Si vacancy close to the SiO2/strained Si0.5Ge0.5(001) interface (in-plane lattice constant of Si), 0.9 Å into the Si0.5Ge0.5 from interface 1, at a site bonded to 1 Ge + 2 O + 1 Si, Fermi level at the VBM of Si0.5Ge0.5, against Si by HISS (remark: one site in one model; the defect moves or rebonds away from this site; not checked against measurements) -> formation energy (charge -1) 1.91 eV
interstitial O near the a-HfO2/a-SiO2 interface, 1.3 Å into the amorphous HfO2 from interface 1, bonded to 3 Hf at charge +1, bonded to 1 Hf + 1 Si at charge -2, Fermi level at the VBM of amorphous HfO2, against O2 molecules by HSE06 (remark: one site in one model; the defect moves or rebonds away from this site; not checked against measurements) -> formation energy (charge +1) 1.05 eV, formation energy (charge 0) 1.38 eV
Ni(CH3C(CH2)CH3)Cl adsorbed on Al-terminated Ni2Al3(10-11) by optB88-vdW//rev-vdW-DF2 (remark: the same calculation in rev-vdW-DF2 missed its lab check; some starts fell apart, so it may be short-lived) -> formation energy (against Ni(s), CH4(g), HCl(g) and H2(g)) -0.20 eV
Al(N(CH3)2)(iPr-amd) adsorbed on Al-terminated NiAl(100), iPr-amd: N,N'-diisopropylacetamidinate by RPBE//rev-vdW-DF2 (remark: the same calculation in rev-vdW-DF2 missed its lab check) -> formation energy (against Al(s), CH4(g), NH3(g) and H2(g)) 9.40 eV
oxygen interstitial (O_i) in the vicinity of the monolayer MoS2/a-HfO2 interface, 5.5 Å into the amorphous HfO2 from interface 1, bonded to 1 Hf + 1 O at charge +1, bonded to 3 Hf at charge -2, Fermi level at the VBM of monolayer MoS2, against O2 molecules by HSE06+D3(BJ) (remark: one site in one model; not checked against measurements) -> formation energy (charge +1) 0.97 eV, formation energy (charge 0) 0.93 eV
interstitial O near the interface of Hf0.5Zr0.5O2/SiO2 on Si(001), 0.9 Å into the amorphous SiO2 from interface 1, the upper (001) face of Si against SiO2, bonded to 2 Si at charge +1, bonded to 2 Si at charge -2, Fermi level at the VBM of Si, against O2 molecules by HISS (remark: one site in one model; the defect moves or rebonds away from this site; not converged with the cell's size; its depth differs with its charge; not checked against measurements) -> formation energy (charge -2) -1.57 eV
CH3CHI adsorbed on Ir(111) precovered with 2.9 PF3 per nm², 1.03 nm² cell by optB88-vdW//rev-vdW-DF2 (remark: the same calculation in rev-vdW-DF2 missed its lab check on clean surfaces; an adsorbed state may be short-lived) -> formation energy (against CH4(g), HI(g) and H2(g)) 0.60 eV
adsorbed CH2C(O)CHC(O)O on Pt(111) by r2SCAN+rVV10//rev-vdW-DF2 (remark: the same calculation in rev-vdW-DF2 missed its lab check) -> formation energy (against CH4(g), H2O(g) and H2(g)) 5.99 eV
N on O's site near the interface of amorphous Al2O3 on amorphous InGaZn4O7, 0.0 Å into the amorphous Al2O3 from interface 1, at a site bonded to 2 Al + 2 Zn, Fermi level at the VBM of amorphous InGaZn4O7, against N2 molecules and O2 molecules by HSE06 (remark: one site in one model; not converged with the cell's size; not checked against measurements) -> formation energy (charge +1) 3.27 eV
an O vacancy holding one H in amorphous In-Si-Zn oxide (In:Si:Zn = 3:1:2), mean over sites, Fermi level at the conduction band minimum, against ½O2 and ½H2 by HSE06 (remark: a learned potential made the glass; not checked against measurements) -> formation energy (charge +1) 2.95 eV
an Al vacancy near the interface of pseudomorphic Al0.25Ga0.75N on GaN(0001), 1.0 Å into the Al0.25Ga0.75N from interface 2, the N face, (000-1), of GaN against Al0.25Ga0.75N, at a site bonded to 4 N, Fermi level at the VBM of GaN, against fcc Al by HISS (remark: one site in one model; a hybrid's energy for a metal is a doubtful reference; not checked against measurements) -> formation energy (charge 0) 10.09 eV, formation energy (charge -1) 11.69 eV, formation energy (charge -2) 13.90 eV, formation energy (charge -3) 16.54 eV
SiH2CH3 adsorbed on Co/Si-terminated CoSi(100) precovered with 6.8 CH3 per nm², 1.17 nm² cell by rev-vdW-DF2 (remark: this method missed its lab check on clean surfaces; the layer rearranges into a higher form than its reference, and a lower one may exist) -> formation energy (against CH4(g), SiH4(g) and H2(g)) -0.23 eV, change in adsorption energy from the clean surface (positive if weaker) 0.79 eV
CH3O adsorbed on Rh(111) precovered with 2.5 Me-amd per nm², 1.57 nm² cell, Me-amd: N,N'-dimethylacetamidinate by optB88-vdW//rev-vdW-DF2 (remark: the same calculation in rev-vdW-DF2 missed its lab check on clean surfaces) -> formation energy (against CH4(g), H2O(g) and H2(g)) 0.80 eV
interstitial F in amorphous In-Ga oxide (In:Ga = 3:1), at a site where it rests at charge -1 as a fluoride ion, with F bonded to In at 2.06 Å, In at 2.17 Å, Fermi level at the conduction band minimum, against ½F2 by HSE06 (relaxed in HSE06) (remark: a learned potential made the glass; not checked against measurements; one site in one model; includes a lasting rearrangement of the glass) -> formation energy (charge -1) -2.89 eV
atomic Al adsorbed on Al/Sc-terminated Al3Sc(111) precovered with 15.3 Al per nm², 2.03 nm² cell by rev-vdW-DF2 (remark: this method missed its lab check on clean surfaces; an adsorbed state may be short-lived) -> formation energy (against Al(s)) 0.39 eV
Ti(cyclo[CCHCHCHCH])(CH3)2Cp adsorbed on Si/Ti-terminated C54-TiSi2(131) (axes a < b < c) by RPBE//rev-vdW-DF2 (remark: the same calculation in rev-vdW-DF2 missed its lab check; an adsorbate's ring lies on the surface, and has nearly left its metal) -> formation energy (against Ti(s), CH4(g) and H2(g)) 13.63 eV